Computed values

According to transition-state theory on rev-vdW-DF2//r2SCAN+rVV10, the reaction [C2H3O2]* + Ru(C6H6)(chd) → [C2H3O2]Ru(C6H6)* + chd (Ru(C6H6)(chd) = (benzene)(1,3-cyclohexadiene)ruthenium) at a full inhibitor layer of acetic acid (bound by AcOH + OH* → C2H3O2* + H2O; 3.4 per nm²) on a-SiO2 slab with 4.1 surface OH per nm² (1.45 nm² cell, gas at 10 Pa) (remark: not checked against measurements; from a constrained structure, not a true saddle; one patch of a glass that a learned potential made; the products lie above the transition state; the slab has a lower form; with estimated vibrations) has a log10 of the net rate per site in s⁻¹, ignoring competing reactions (150 °C) of -29.8, a log10 of the net rate per site in s⁻¹, ignoring competing reactions (250 °C) of -24.4 and a log10 of the net rate per site in s⁻¹, ignoring competing reactions (350 °C) of -20.7.
At the transition-state theory on HSE06-D3(BJ)//r2SCAN+rVV10 level, the reaction AlMe3 → AlMe2* + Me* (AlMe3 = trimethylaluminium) at a full inhibitor layer of (dimethylamino)trimethylsilane (bound by SiMe3(NMe2) + H* → SiC3H9* + C2H7N; 2.7 per nm²), less one molecule per cell, on amorphous Al2O3 with 7.2 OH per nm² (1.11 nm² cell, gas at 10 Pa) (remark: not checked against measurements; from a constrained structure, not a true saddle; one patch of a glass that a learned potential made; the product can fall back, so it assumes a further step that takes 1 s; the slab has a lower form; with estimated vibrations) shows a log10 of the net rate per site in s⁻¹, ignoring competing reactions (150 °C) of -24.1, a log10 of the net rate per site in s⁻¹, ignoring competing reactions (250 °C) of -19.6 and a log10 of the net rate per site in s⁻¹, ignoring competing reactions (350 °C) of -16.9.
At the transition-state theory on r2SCAN+rVV10 level, the reaction [C5H7O2]* + HfCpCl3 → Cl* + [C5H7O2]Hf(C5H5)Cl2 (HfCpCl3 = trichloro(cyclopentadienyl)hafnium) at a full inhibitor layer of acetylacetone (enol) (bound by Hacac + NH2* → C5H7O2* + NH3; 3.4 per nm²) on amorphous Si3N4 with 4.3 NH2 and 4.3 NH per nm² (1.16 nm² cell, gas at 10 Pa) (remark: not checked against measurements; from a constrained structure, not a true saddle; its edge-sharing tetrahedra may be unusually reactive; one patch of a glass that a learned potential made; the final products' energy is unknown; the slab has a lower form; with estimated vibrations) shows a log10 of the net rate per site in s⁻¹, ignoring competing reactions (150 °C) of -43.0, a log10 of the net rate per site in s⁻¹, ignoring competing reactions (250 °C) of -35.5 and a log10 of the net rate per site in s⁻¹, ignoring competing reactions (350 °C) of -30.4.
According to transition-state theory on rev-vdW-DF2//r2SCAN+rVV10, the reaction SiH3(nBu) → C4H11Si* + H* (by C-H scission; SiH3(nBu) = butylsilane) on bare W(110) (1.13 nm² cell, gas at 10 Pa) (remark: this method missed its lab check on sticking probabilities; a lower path may exist; assumes that the H is carried off; with estimated vibrations) has a log10 of the net rate per site in s⁻¹, ignoring competing reactions (150 °C) of 4.0, a log10 of the net rate per site in s⁻¹, ignoring competing reactions (250 °C) of 4.4, a log10 of the net rate per site in s⁻¹, ignoring competing reactions (350 °C) of 4.4 and a log10 of the net rate per site in s⁻¹, ignoring competing reactions (450 °C) of 4.3.
According to transition-state theory on optB88-vdW//r2SCAN+rVV10, the reaction Hf(OtBu)4 → Hf(OtBu)3* + OtBu* (Hf(OtBu)4 = tetrakis(tert-butoxo)hafnium) at a full inhibitor layer of butylphosphonic acid (bound by BuPO3H2 → PC4H10O3* + ½ H2; 5.7 per nm²) on bare Ru(0001) (1.57 nm² cell, gas at 10 Pa) (remark: not checked against measurements; a surface atom is drawn up, over an unknown barrier; from a constrained structure, not a true saddle; the final products' energy is unknown; the reference layer relaxed to a lower form; with estimated vibrations) has a log10 of the net rate per site in s⁻¹, ignoring competing reactions (150 °C) of -73.8, a log10 of the net rate per site in s⁻¹, ignoring competing reactions (250 °C) of -60.7 and a log10 of the net rate per site in s⁻¹, ignoring competing reactions (350 °C) of -51.8.
According to transition-state theory on HSE06-D3(BJ)//r2SCAN+rVV10, the reaction GeH4 → GeH3* + H* (with the H going to the surface's O) on a-HfO2 slab with 6.7 surface OH per nm² (1.19 nm² cell, gas at 10 Pa) (remark: r2SCAN+rVV10 missed its lab check on sticking probabilities; a by-product's leaving isn't counted; one patch of a glass that a learned potential made; other bonds change too; the product can fall back, so it assumes a further step that takes 1 s; with estimated vibrations) has a log10 of the net rate per site in s⁻¹, ignoring competing reactions (150 °C) of -16.6, a log10 of the net rate per site in s⁻¹, ignoring competing reactions (250 °C) of -16.0, a log10 of the net rate per site in s⁻¹, ignoring competing reactions (350 °C) of -15.6 and a log10 of the net rate per site in s⁻¹, ignoring competing reactions (450 °C) of -15.3.